First-principles data

With r²SCAN, we obtain for ordered LiTa0.75Nb0.25O3 [No. 146] a percent change of axes for 1 percent of volume (a) of 0.38 and a percent change of axes for 1 percent of volume (c) of 0.24. With r²SCAN, we obtain for Mg3O8V2 [No. 64] a percent change of axes for 1 percent of volume (a) of 0.38, a percent change of axes for 1 percent of volume (b) of 0.29 and a percent change of axes for 1 percent of volume (c) of 0.32. Calculations on ilmenite-type LiNbO3 [R-3] with r²SCAN yield a percent change of axes for 1 percent of volume (a) of 0.22 and a percent change of axes for 1 percent of volume (c) of 0.57. Calculations on Li2PdH2 [I4/mmm] with r²SCAN yield a percent change of axes for 1 percent of volume (a) of 0.37 and a percent change of axes for 1 percent of volume (c) of 0.27. Calculations on kyanite (Al2O5Si) with r²SCAN yield a percent change of axes for 1 percent of volume (a) of 0.35, a percent change of axes for 1 percent of volume (b) of 0.34 and a percent change of axes for 1 percent of volume (c) of 0.30. With r2SCAN+U, we obtain for Cr2O12S3 [No. 148] a percent change of axes for 1 percent of volume (a) of 0.37 and a percent change of axes for 1 percent of volume (c) of 0.26. Calculations on Al3NZr5 [No. 193] with r²SCAN yield a percent change of axes for 1 percent of volume (a) of 0.29 and a percent change of axes for 1 percent of volume (c) of 0.42. Calculations on InGa3N4 [Cm] with r²SCAN yield a percent change of axes for 1 percent of volume (a) of 0.33, a percent change of axes for 1 percent of volume (b) of 0.35 and a percent change of axes for 1 percent of volume (c) of 0.33. Calculations on eta-MgZn2 with r²SCAN yield a percent change of axes for 1 percent of volume (a) of 0.33 and a percent change of axes for 1 percent of volume (c) of 0.34. Calculations on Rh2Si2Th [No. 139] with r²SCAN yield a percent change of axes for 1 percent of volume (a) of 0.33 and a percent change of axes for 1 percent of volume (c) of 0.33. Calculations on Ca3Li4N6Si2 [No. 12] with r²SCAN yield a percent change of axes for 1 percent of volume (a) of 0.30, a percent change of axes for 1 percent of volume (b) of 0.36 and a percent change of axes for 1 percent of volume (c) of 0.34. With r2SCAN+U, we obtain for Ca2NiO6Te [No. 14] a percent change of axes for 1 percent of volume (a) of 0.33, a percent change of axes for 1 percent of volume (b) of 0.32 and a percent change of axes for 1 percent of volume (c) of 0.36. With r²SCAN, we obtain for stannite Cu2CdGeSe4 [I-42m] a percent change of axes for 1 percent of volume (a) of 0.30 and a percent change of axes for 1 percent of volume (c) of 0.40. With r²SCAN, we obtain for Hf2AlN MAX phase [P63/mmc] a percent change of axes for 1 percent of volume (a) of 0.32 and a percent change of axes for 1 percent of volume (c) of 0.35. With r²SCAN, we obtain for RuBe2 [P63/mmc] a percent change of axes for 1 percent of volume (a) of 0.33 and a percent change of axes for 1 percent of volume (c) of 0.34. With r²SCAN, we obtain for Ag4Au4In [No. 139] a percent change of axes for 1 percent of volume (a) of 0.38 and a percent change of axes for 1 percent of volume (c) of 0.23. With r²SCAN, we obtain for Cu2La [No. 191] a percent change of axes for 1 percent of volume (a) of 0.18 and a percent change of axes for 1 percent of volume (c) of 0.64. Calculations on gamma-Ca2O4Si with r²SCAN yield a percent change of axes for 1 percent of volume (a) of 0.47, a percent change of axes for 1 percent of volume (b) of 0.30 and a percent change of axes for 1 percent of volume (c) of 0.23. With r²SCAN, we obtain for B4Ta3 [No. 71] a percent change of axes for 1 percent of volume (a) of 0.31, a percent change of axes for 1 percent of volume (b) of 0.36 and a percent change of axes for 1 percent of volume (c) of 0.32. With r²SCAN, we obtain for Ca5O14V3 [No. 176] (remark: In frozen waves, with the same functional and other k-points, the mode nearest to the one at 48 cm⁻¹ lies at 76, so that frequency is doubtful; In frozen waves, with the same functional and other k-points, the mode nearest to the one at 318 cm⁻¹ lies at 299, so that frequency is doubtful) a percent change of axes for 1 percent of volume (a) of 0.53 and a percent change of axes for 1 percent of volume (c) of -0.06. With r2SCAN+rVV10, we obtain for Ag2GaAlSe4 [I-4] a percent change of axes for 1 percent of volume (a) of 0.26 and a percent change of axes for 1 percent of volume (c) of 0.47. With r2SCAN+rVV10, we obtain for BaCuAs [P63/mmc] a percent change of axes for 1 percent of volume (a) of 0.30 and a percent change of axes for 1 percent of volume (c) of 0.41. With r²SCAN, we obtain for Ag2F8Mg [No. 14] a percent change of axes for 1 percent of volume (a) of 0.24, a percent change of axes for 1 percent of volume (b) of 0.54 and a percent change of axes for 1 percent of volume (c) of 0.24. Calculations on Sr3SnSe4 [Pmm2] with r2SCAN+rVV10 yield a percent change of axes for 1 percent of volume (a) of 0.30, a percent change of axes for 1 percent of volume (b) of 0.33 and a percent change of axes for 1 percent of volume (c) of 0.38. Calculations on BaMg3N4Ti [No. 8] with r²SCAN yield a percent change of axes for 1 percent of volume (a) of 0.38, a percent change of axes for 1 percent of volume (b) of 0.23 and a percent change of axes for 1 percent of volume (c) of 0.36. Calculations on NiPd2Te2 [No. 72] with r²SCAN yield a percent change of axes for 1 percent of volume (a) of 0.33, a percent change of axes for 1 percent of volume (b) of 0.63 and a percent change of axes for 1 percent of volume (c) of 0.03. Calculations on N2TiZn [No. 33] with r²SCAN yield a percent change of axes for 1 percent of volume (a) of 0.29, a percent change of axes for 1 percent of volume (b) of 0.30 and a percent change of axes for 1 percent of volume (c) of 0.40. With r²SCAN, we obtain for NiSc3Si3 [No. 12] a percent change of axes for 1 percent of volume (a) of 0.33, a percent change of axes for 1 percent of volume (b) of 0.33 and a percent change of axes for 1 percent of volume (c) of 0.35. With r2SCAN+rVV10, we obtain for hexagonal antiperovskite Ba3NSb a percent change of axes for 1 percent of volume (a) of 0.35 and a percent change of axes for 1 percent of volume (c) of 0.29. Calculations on V3B2 [P4/mbm] with r²SCAN yield a percent change of axes for 1 percent of volume (a) of 0.32 and a percent change of axes for 1 percent of volume (c) of 0.37. With r2SCAN+rVV10, we obtain for CrPSe4 [C2/m] a percent change of axes for 1 percent of volume (a) of 0.08, a percent change of axes for 1 percent of volume (b) of 0.18 and a percent change of axes for 1 percent of volume (c) of 0.74. With r²SCAN, we obtain for BaNb2O11P2 [No. 167] a percent change of axes for 1 percent of volume (a) of 0.38 and a percent change of axes for 1 percent of volume (c) of 0.24.